Calculated properties

| Formula | Case | Functional | Remark | +3/+2 CTL referenced to the VBM of amorphous In3GaZn2O8 [eV] |
|---|---|---|---|---|
| C_O + H near the interface of amorphous HfO2 on amorphous In3GaZn2O8 | depth in a-In3GaZn2O8 = 0.5 Å, relative to interface 1 | DFT-HSE06 | one site in one model; one charge is only metastable; the passivant doesn't stay bonded at the defect; includes a wider rearrangement of the stack; this method missed its lab check | 3.49 |